| compound | space group | case | theory | remark | result |
|---|---|---|---|---|---|
| rhombohedral VTi3Te8 | R-3m, no. 166 | - | r2SCAN | - | total magnetic moment per atom 0.1 Bohr magnetons per atom |
| monoclinic ZnCuP2O7 | C2, no. 5 | N atom occupying an O lattice site (site 1 of 4), sublattice concentration 1/28 | r2SCAN+rVV10 | - | total magnetization of the cell 5 μ_B; maximum local spin moment 0.755 μ_B |
| orthorhombic WTaN2 | Cmc21, no. 36 | (010) face, 8.7 Å thin film | BEEF-vdW | - | density of states N(E) averaged over approximately EF ± 0.2 eV 0.347 states/eV per atom |
| monoclinic Sn2BaO3 | C2/c, no. 15 | (110) face, 5.0 Å thin film | HISS+SOC | - | VBM depth below vacuum 5.4 eV |
| rhombohedral PbSnSr2H12 | R-3, no. 148 | - | r2SCAN | - | average volume per atom 12 Å^3/atom |
| 2H-silver nickel oxide | P63/mmc, no. 194 | neutral Ni vacancy, 32-atom host supercell, chemical potentials taken from the elemental phases | PBEsol | doubtful | formation energy E_f 2.9 eV |
| rhombohedral Al3MoSc2 | R-3m, no. 166 | neutral Sc vacancy, supercell of 24 atoms | PBEsol+DMFT | - | maximum long-time d-shell magnetic moment in the paramagnetic phase 0.188 μ_B; max. d-shell μ_inst 1.808 μ_B |
| monoclinic InOsO4 | P21/c, no. 14 | - | SCAN+rVV10 | - | total magnetic moment per atom 0.3 Bohr magnetons per atom |
| hexagonal Zn6Zr2Sc | P6/mmm, no. 191 | - | PET-MAD-S 1.6 (machine-learned potential) | - | average volume per atom 17 Å^3/atom |
| rhombohedral Ag2TeCl6 | R-3, no. 148 | free-standing 2D crystal, 2 ML | rev-vdW-DF2 | - | mean nearest-neighbour (NN) spacing 2.545 angstrom; thickness d from the bottommost to the topmost atom 8.862 angstrom; avg. interlayer spacing 5.571 angstrom |
| monoclinic strontium tungsten oxide | C2/c, no. 15 | Si atom occupying a W lattice site, sublattice concentration 1/4 | MS-B86bl | doubtful: it includes the strain energy of another functional's geometry | substitution energy E_sub 2.7 eV |
| monoclinic NbTa3Ga4O16 | C2, no. 5 | - | HSE06 | - | ΔH_mix relative to GaTaO4 (P2/c) and GaNbO4 (P2/c) -0.155 meV atom⁻¹ |
| orthorhombic Si7GeSn6 | Imm2, no. 44 | neutral antisite Sn on the Si sublattice (site 5 of 7), 28-atom host supercell, chemical potentials taken from the elemental phases | r2SCAN+SOC | doubtful: it includes the strain energy of another functional's geometry | formation energy E_f 0.1 eV |
| monoclinic Zn5MgO6 | C2/m, no. 12 | (100) face, 19.1 Å thin film | HISS | - | calculated Eg 3.6 eV |
| monoclinic Ni8Pt3Mn | P2/m, no. 10 | neutral Pt vacancy (next to 12 Ni), 24-atom host supercell, chemical potentials taken from the elemental phases | HSE06 | doubtful: it includes the strain energy of another functional's geometry | formation energy E_f 2.3 eV |
| Y6AlSb2 | P-62m | (10-10) surface, 14.1 Å film | PET-OMAD-S (machine-learned potential) | - | surface formation energy 0.9 J m-2 |